crystal, functional, length of the breaking Si-Br bond in the transition state [angstrom], "transition-state imaginary-mode wavenumber with immobile slab atoms, sign dropped [cm⁻¹]", net Bader charge on the adsorbate in the activated complex [e], ZPE correction to the forward barrier [eV]
"MoSi2(110) surface step SiHBr(a) → SiH(a) + Br(a) (tetragonal phase, Mo/Si-terminated)", rev-vdW-DF2, 2.76, 51, -0.38, -0.01